beta-Ga2O3, pair made of a zinc substitutional on gallium and a silicon substitutional on gallium, in its lowest form at each charge by DD-r²SCAN (remark: the supercell may bias an open shell's anisotropy; not checked against measurements) => biaxial strain coefficient of the formation energy ((001) plane, tensile strain positive) in charge state +1, Fermi energy at the valence-band maximum -26 meV/%, strain sensitivity of the charged-state formation energy at the VBM, q = +1, uniaxial tensile stress along [100], signed per unit tensile strain -30 meV/%
alpha-Al2O3, pair made of a nitrogen substitutional on oxygen and a carbon substitutional on oxygen, in its lowest form at each charge by DD-r²SCAN (remark: the supercell may bias an open shell's anisotropy; not checked against measurements) => strain derivative of the formation energy in charge state 0 under tensile biaxial strain in the (001) plane -228 meV/%, rate of change of the formation energy with uniaxial-stress tensile strain along [100], q = 0, lowest value over orientations -109 meV/%, strain derivative of the defect formation energy for uniaxial stress along [100] (tensile strain positive), charge state 0, maximum over defect orientations -49 meV/%
monoclinic HfO2 [P21/c], pair made of an yttrium substitutional on hafnium and a titanium substitutional on hafnium, in its lowest form at each charge by HSE06 (remark: the pair may not be bound; the supercell may bias an open shell's anisotropy; not checked against measurements) => biaxial strain coefficient of the formation energy ((001) plane, tensile strain positive) in charge state -3, Fermi energy at the valence-band maximum -282 meV/%, strain sensitivity of the charged-state formation energy at the VBM, q = -3, uniaxial tensile stress along [100], signed per unit tensile strain -191 meV/%
alpha-quartz SiO2 [P3221], pair made of a silicon vacancy defect and an arsenic substitutional on silicon, in its lowest form at each charge by DD-r²SCAN (remark: depends on the cell's size; the supercell may bias an open shell's anisotropy; not checked against measurements) => biaxial strain coefficient of the formation energy ((001) plane, tensile strain positive) in charge state +1, Fermi energy at the valence-band maximum -47 meV/%, rate of change of the formation energy with uniaxial-stress tensile strain along [100], q = +1, Fermi energy at the valence band edge, lowest value over orientations -96 meV/%, max ∂E_form/∂ε for [100] uniaxial stress, tension positive, maximum taken over orientations, charge state q = +1, ε_F = VBM 32 meV/%